[rVV10] HfSnPtS6 (P3m1): hole mass (harmonic mean over directions) = 1.345 m_e, shear modulus (Hill average) = 25.72 GPa, Young's modulus (Hill average) = 64.28 GPa, elastic constant C11 = 144.8 GPa, elastic constant C12 = 37.03 GPa
[DFT (PBEsol)] Mg2Ge2P3Bi (C2): transverse speed of sound in a polycrystal = 2.352 km/s, elastic Debye temperature = 270.6 K
[HSE06 hybrid DFT] InAlPSb (R3m), +1.2% strain applied along the [1-100] axis: computed smallest direct gap = 0.190 eV, energy relative to the unstrained cell = 1.154 meV/atom, uniaxial stress, positive in tension = 1.116 GPa
[r2SCAN meta-GGA] TiY3N4 (Pm): density of states within about 0.2 eV of the Fermi level = 0.321 states/eV per atom
[r2SCAN+rVV10] Tl2MnCl5Br (I4mm): energy of formation = -1.28 eV per atom
[r2SCAN meta-GGA] Ti2SiSb3 (P-4m2): volume = 19.8 Å³ per atom
[GFN1-xTB (tight binding)] SnSi3Ge6 (Cm), at 2 GPa: lowest optical phonon at the zone centre (negative if imaginary) = 24.31 cm⁻¹
[N12] RhSn2 (Fm-3m), +2% equibiaxial strain in (001): density of states within about 0.2 eV of the Fermi level = 0.398 states/eV per atom, mean Fermi velocity = 8.054 10⁵ m/s, energy relative to the unstrained cell = 7.677 meV/atom, mean in-plane stress, positive in tension = 3.068 GPa